formula  space group  functional  formation energy [eV/atom]
KPbIF2  I4mm  HSE06+D3  -2.15